Calculated properties

Task: estimate the r²SCAN result for SrAg$_{8}$Ga$_{4}$ [C2/m].
Answer: cell length a 10.84 Å, b lattice parameter 9.437 Å and c-axis lattice parameter 5.339 Å

Task: estimate the LDA result for a (101)-oriented MgSc$_{2}$Ge$_{2}$ surface [P4/mbm] (12.0 Å film).
Answer: electronic density of states near the Fermi level (within about 0.2 eV) 0.476 states/eV per atom